DFT results

* Pb3TiO6 in Cmc2_1: r²SCAN+rVV10 Ti–O nearest-neighbor distance 1.75 Å, Pb–O nearest-neighbor distance 2.15 Å
* Cs2LiInCl6 in R-3m: r²SCAN+rVV10 In–Cl nearest-neighbor distance 2.52 Å, Li–Cl nearest-neighbor distance 2.53 Å, Cs–Cl nearest-neighbor distance 3.63 Å
* PdRhF6 in R-3: r2SCAN Rh–F nearest-neighbor distance 1.96 Å, Pd–F nearest-neighbor distance 2.06 Å
* Ga2VO4 in Imma: r²SCAN+U Ga–O nearest-neighbor distance 1.86 Å, V–O nearest-neighbor distance 2.10 Å
* Ca2YSbO6 in R-3: r2SCAN Sb–O nearest-neighbor distance 1.99 Å, Y–O nearest-neighbor distance 2.24 Å, Ca–O nearest-neighbor distance 2.33 Å
* SrLaMgNbO6 in I-4: r2SCAN Nb–O nearest-neighbor distance 1.98 Å, Mg–O nearest-neighbor distance 2.05 Å, La–O nearest-neighbor distance 2.47 Å, Sr–O nearest-neighbor distance 2.59 Å
* Rb2PbCr2O8 in R-3m: r2SCAN Cr–O nearest-neighbor distance 1.61 Å, Pb–O nearest-neighbor distance 2.61 Å, Rb–O nearest-neighbor distance 2.72 Å
* Ba2TiS4 in Pnma: r²SCAN+rVV10 Ti–S nearest-neighbor distance 2.22 Å, Ba–S nearest-neighbor distance 3.15 Å
* Cs2NaCeCl6 in Fm-3m: r²SCAN+U Ce–Cl nearest-neighbor distance 2.74 Å, Na–Cl nearest-neighbor distance 2.74 Å, Cs–Cl nearest-neighbor distance 3.88 Å
* Cs5Au3H in I4/mcm: r2SCAN shortest Au–Au bond length 2.87 Å, Cs–H nearest-neighbor distance 2.91 Å, Cs–Au nearest-neighbor distance 3.71 Å
* CuInGeS4 in I-4: r2SCAN Ge–S nearest-neighbor distance 2.23 Å, Cu–S nearest-neighbor distance 2.30 Å, In–S nearest-neighbor distance 2.49 Å
* CdBeTe2 in I-42d: r²SCAN+rVV10 Be–Te nearest-neighbor distance 2.46 Å, Cd–Te nearest-neighbor distance 2.81 Å